Computed values

crystal  symmetry  system  method  result
CaScSb  P4/nmm  Xe_i[0], 24-atom simulation cell  WC  electronic density of states near the Fermi level (within about 0.4 eV) 0.957 states/eV per atom
CsK2OsO4  I-4m2  Re_Os, site fraction 1/4  r2SCAN  a 6.441 Å; cell parameter along the c axis 7.694 Å; average distance from the impurity site to the 4 nearest atoms 1.828 Å; volume change per atom 0.446 %